First-principles data

Within r²SCAN, NaCuP2O7 [Cc] is found to have an electron effective mass along [001] of 2.1 m0, a conduction-band effective mass along b of 8.8 m0 and a conduction-band effective mass along the bc-plane normal of 19 m0.
Within r2SCAN+rVV10, Gd6IrI10 [P-1] is found to have a size of the spin moment per gadolinium atom with spin-orbit interaction included of 7.03 Bohr magnetons.
URuB4 [Cmmm] was studied in r²SCAN, where its mean net atomic charge of U from Bader analysis equals 1.73 e, its mean net atomic charge of Ru from Bader analysis equals 0.03 e and its mean net atomic charge of B from Bader analysis equals -0.44 e.
CsNpV$_{2}$O$_{8}$ [#12] was studied in r2SCAN+U, where its saturation magnetization equals 0.096 T.
Sr3Br5Cl [P2/m] was studied in r2SCAN+rVV10 shifted to the HSE06 gap, where its long-wavelength limit of the optical refractive index n$_{∞}$ equals 1.70, its high-frequency dielectric constant equals 2.88, its refractive index n (λ = 589 nm) equals 1.73, its birefringence Δn at long wavelengths equals 0.028, its birefringence at 589 nm equals 0.029 and its V$_{d}$ equals 37.
NaTaF$_{6}$ [#225] was studied in r2SCAN shifted to the HSE06 gap, where its long-wavelength limit of the optical refractive index n$_{∞}$ equals 1.38, its high-frequency dielectric constant equals 1.90, its refractive index n (λ = 589 nm) equals 1.39, its V$_{d}$ equals 67, its direct absorption onset at α = 1 μm⁻¹ equals 8.75 eV and its calculated onset energy in excess of the band gap E$_{g}$ equals 0.06 eV.
Within r2SCAN+U, Cr$_{3}$Nb$_{6}$O$_{11}$ [#164] is found to have a bulk resistivity times mean free path along the axis where the product is largest of 121 ×10⁻¹⁶ Ω m² and a current spin polarisation P of -19 %.
Within r2SCAN+rVV10 shifted to the HSE06 gap, Cs6Br2Cl3F [C2/m] is found to have a direct absorption onset at α = 1 μm⁻¹ of 5.86 eV, a calculated onset energy in excess of the band gap E$_{g}$ of 0.06 eV, a direct absorption onset at α = 10 μm⁻¹ of 6.44 eV, a direct absorption coefficient at 589 nm of 0.00 per μm and an ideal solar conversion efficiency of a 0.5 micron thick PV cell without phonon-assisted absorption of 0.0 %.
Within r²SCAN, MgMoSn4 [I4/mcm] is found to have a real permittivity ε′ at 633 nm of 18 and an imaginary part of the dielectric constant at a wavelength of 633 nm of 19.
Within r²SCAN, La$_{6}$CoCu$_{2}$ [#14] is found to have a La 5d orbital occupancy per atom of 2.3, a barycentre of the filled part of the La 5d band referenced to the Fermi energy of -1.36 eV, a La 4f orbital occupancy per atom of 0.1, a barycentre of the filled part of the La 4f band referenced to the Fermi energy of -1.28 eV, a Co 3d orbital occupancy per atom of 7.9 and a barycentre of the filled part of the Co 3d band referenced to the Fermi energy of -1.97 eV.
Within r2SCAN+rVV10, BiRhCl$_{6}$ [#5] is found to have an electron effective mass at 8° from [101] of 0.97 m0, a conduction-band effective mass along b of 2.8 m0 and an electron effective mass at 5° from [10−1] of 6.0 m0.
La4Mg3Ge [P4/mmm] was studied in r²SCAN, where its atomic volume equals 30 Å3/atom.
Within r²SCAN, Ni$_{6}$Rh$_{5}$Cu [#65] is found to have a mean net atomic charge of Ni from Bader analysis of 0.16 e, a mean net atomic charge of Rh from Bader analysis of -0.22 e and a mean net atomic charge of Cu from Bader analysis of 0.10 e.
Within r²SCAN, La$_{9}$In$_{3}$N$_{2}$ [#164] is found to have an atomic volume of 29 Å3/atom.
BaIrSbO6 [P312] was studied in r²SCAN, where its size of the spin moment per iridium atom with spin-orbit interaction included equals 0.81 Bohr magnetons.
Co2Pd2O7 [Fd-3m] was studied in r²SCAN, where its mean Co spin magnetic moment including the spin polarization it induces equals 1.99 Bohr magnetons.
Within r²SCAN, LaCu$_{5}$In$_{7}$ [#44] is found to have an average atomic basin volume of lanthanum from Bader analysis of 22.9 Å³, an average atomic basin volume of copper from Bader analysis of 15.4 Å³ and an average atomic basin volume of indium from Bader analysis of 21.3 Å³.
Within r2SCAN+SOC, Na$_{4}$SnGe$_{2}$S$_{6}$ [#5] is found to have a valence-band spin splitting of 8 meV and a spin splitting Δ$_{CB}$ of 34 meV.
Ra3CdTa2O9 [P-3m1] was studied in r²SCAN, where its in-plane (ab) electron effective mass equals 1.1 m0 and its electron effective mass along [001] equals 5.5 m0.
Within r²SCAN, MgHfZr2 [R3m] is found to have an Im ε$_{inter}$ at ħω = 0.5 eV of 86, an Im ε$_{inter}$ at ħω = 0.75 eV of 52, an Im ε$_{inter}$ at ħω = 1 eV of 45, an Im ε$_{inter}$ at ħω = 1.25 eV of 35, an Im ε$_{inter}$ at ħω = 1.5 eV of 26 and an Im ε$_{inter}$ at ħω = 2 eV of 20.
Within r2SCAN+rVV10, SrAuSbTe$_{3}$ [#11] is found to have a K/μ of 2.15, a longitudinal wave velocity of 2.94 km s⁻¹, a shear wave velocity of 1.58 km s⁻¹, an average sound velocity of 1.76 km s⁻¹, a Debye characteristic temperature of 167 K and a minimum lattice thermal conductivity κ$_{min}$ of 0.34 W/(m K).
Nb$_{5}$Ru [#65] was studied in r²SCAN, where its G-modulus equals 61.9 GPa, its Young's modulus E equals 168 GPa, its negative ratio of transverse to axial strain equals 0.36, its density equals 9.13 g/cm^3, its bulk modulus (K) equals 201 GPa and its universal elastic anisotropy index equals 0.75.
Y2PtGe6 [Amm2] was studied in r²SCAN, where its formation enthalpy equals -0.6 eV per atom.
BaAg$_{2}$SiO$_{4}$ [#23] was studied in r²SCAN, where its E$_{g}$ (r2SCAN, no SOC) equals 1.05 eV.